Calculated properties

| Crystal | Case | Functional | Result |
|---|---|---|---|
| single Br-for-Mo substitution 4.6 Å deep in the Mo/Si-terminated (110) slab of tetragonal MoSi2 | Br moves off-site on relaxation | rev-vdW-DF2 | Br z-coordinate relative to the top atoms of the clean slab (positive towards vacuum) -3.76 angstrom; distance of Br from the ideal lattice position 0.91 angstrom; d_min(Br–Si) 2.53 angstrom; d_min(Br–Mo) 2.68 angstrom; net Bader charge of Br -0.59 e; maximum host-atom displacement 0.80 angstrom |
| Br substituting for one Al atom at a depth of 5.7 Å in Al-terminated NiAl(100) | - | rev-vdW-DF2 | Br z-coordinate relative to the top atoms of the clean slab (positive towards vacuum) -5.65 angstrom; distance of Br from the ideal lattice position 0.08 angstrom; d_min(Br–Ni) 2.61 angstrom; d_min(Br–Al) 2.92 angstrom; net Bader charge of Br -0.47 e; maximum host-atom displacement 0.20 angstrom |